Calculated properties

According to r2SCAN+rVV10, one Nb atom on free-standing pristine monolayer GaS (remark: this method missed its lab check; the top is a crossing of two electronic states; the highest hop lies on one face, not in the crossing) has a transition-state energy for penetration relative to the free atom of -1.25 eV and an energy at the through-sheet saddle point with respect to bulk niobium of 5.51 eV. At the ωB97X-D3(BJ) level, gaseous InH(OtBu)⁺ (singlet, cation of: (tert-butoxo)hydridoindium) shows an In–H interatomic distance (central atom to ligand) of 1.647 angstrom, a r(In-O) of 1.888 angstrom and a θ(H–In–O) of 174 °.